Computed values

RbInZrF6 (P-31c) was studied in DFT-r2SCAN, where its hole mass (in the ab plane) equals 2.9 m_e and its hole mass (along c) equals 0.55 m_e.

Within DFT-r2SCAN, BaScAsH2 (Cmcm, orthorhombic) is found to have a hole mass (along c) of 0.048 m_e, a hole mass (along a) of 0.29 m_e and a hole mass (along b) of 10 m_e.

Within r²SCAN+U, Ca2Mn(BO3)2 (P-1, triclinic) is found to have a hole mass (at 8° from [101]) of 13 m_e and a hole mass (at 23° from [011]) of 33 m_e.

Within DFT-r2SCAN, BaLaZnNbO6 (P1, triclinic) is found to have a hole mass (at 16° from the normal to the bc plane) of 0.64 m_e, a hole mass (at 16° from [01−1]) of 0.99 m_e and a hole mass (at 3° from [011]) of 11 m_e.

Within DFT-r2SCAN, Pa2AmO7 (protactinium americium oxide) (R-3m, rhombohedral) is found to have a hole mass (in the ab plane) of 2.2 m_e.

Mg2CoNb2O8 (magnesium cobalt niobium oxide) (C2/c, monoclinic) was studied in r²SCAN+U, where its hole mass (along b) equals 4.6 m_e and its hole mass (at 3° from c) equals 5.6 m_e.

Within DFT-r2SCAN, Sr2TiSnO6 (strontium titanium tin oxide) (C2/m, monoclinic) is found to have a hole mass (along b) of 1.2 m_e, a hole mass (along c) of 1.3 m_e and a hole mass (normal to the bc plane) of 12 m_e.

Mg2SnCl6 (magnesium tin chloride) (P-31m, trigonal) was studied in r²SCAN+rVV10, where its hole mass (in the ab plane) equals 1.4 m_e and its hole mass (along c) equals 0.62 m_e.